First-principles data

r2SCAN+rVV10 run on iron(II) sulfide (FeS) [No. 67], T = 600 K finished: third-order force as a percentage of the second-order force for classical thermal displacements = 28, % of heat-carrying phonon scattering from 4ph processes = 31, coherences' conductivity κ_C as a percentage of total lattice thermal conductivity = 1
r2SCAN run on BaGeV2O8 [No. 147], T = 600 K finished: third-order force as a percentage of the second-order force for classical thermal displacements = 20, % of heat-carrying phonon scattering from 4ph processes = 23, coherences' conductivity κ_C as a percentage of total lattice thermal conductivity = 38
r2SCAN+rVV10 run on ZrS2 [R-3m], at 300 K finished: third-order force as a percentage of the second-order force for classical thermal displacements = 17, % of heat-carrying phonon scattering from 4ph processes = 9, coherences' conductivity κ_C as a percentage of total lattice thermal conductivity = 1
r2SCAN run on MgIn4SnS8 [No. 160], T = 300 K finished: third-order force as a percentage of the second-order force for classical thermal displacements = 22, % of heat-carrying phonon scattering from 4ph processes = 9, coherences' conductivity κ_C as a percentage of total lattice thermal conductivity = 10
r2SCAN run on bowieite (rhodium(III) sulfide), T = 600 K finished: third-order force as a percentage of the second-order force for classical thermal displacements = 16, % of heat-carrying phonon scattering from 4ph processes = 4, coherences' conductivity κ_C as a percentage of total lattice thermal conductivity = 3
r2SCAN+U run on delafossite CuCoO2 [R-3m], at 300 K finished: third-order force as a percentage of the second-order force for classical thermal displacements = 13, % of heat-carrying phonon scattering from 4ph processes = 11, coherences' conductivity κ_C as a percentage of total lattice thermal conductivity = 0.00
r2SCAN run on Th2N2Se [No. 164], T = 300 K finished: third-order force as a percentage of the second-order force for classical thermal displacements = 12, % of heat-carrying phonon scattering from 4ph processes = 6, coherences' conductivity κ_C as a percentage of total lattice thermal conductivity = 0.00
r2SCAN run on Dy3NiGaSe7 [No. 173], T = 600 K finished: third-order force as a percentage of the second-order force for classical thermal displacements = 25, % of heat-carrying phonon scattering from 4ph processes = 12, coherences' conductivity κ_C as a percentage of total lattice thermal conductivity = 36
r2SCAN+rVV10 run on Au2TeS [Cm], at 600 K finished: third-order force as a percentage of the second-order force for classical thermal displacements = 29, % of heat-carrying phonon scattering from 4ph processes = 28, coherences' conductivity κ_C as a percentage of total lattice thermal conductivity = 2
r2SCAN run on CaZn2As2 [P-3m1], at 300 K finished: third-order force as a percentage of the second-order force for classical thermal displacements = 23, % of heat-carrying phonon scattering from 4ph processes = 8, coherences' conductivity κ_C as a percentage of total lattice thermal conductivity = 3
r2SCAN run on wurtzite manganese selenide, T = 300 K finished: third-order force as a percentage of the second-order force for classical thermal displacements = 25, % of heat-carrying phonon scattering from 4ph processes = 29, coherences' conductivity κ_C as a percentage of total lattice thermal conductivity = 1
r2SCAN run on δ-FeAl3Si2 [No. 60], T = 600 K finished: third-order force as a percentage of the second-order force for classical thermal displacements = 22, % of heat-carrying phonon scattering from 4ph processes = 7, coherences' conductivity κ_C as a percentage of total lattice thermal conductivity = 21